Y2PtAl3 in #194 / r2SCAN / permittivity at 633 nm (ε1): 7.7 / permittivity at 633 nm (ε2): 20
La4Rh2I in #166 / r²SCAN+rVV10 / permittivity at 633 nm (ε1): 2.8 / permittivity at 633 nm (ε2): 10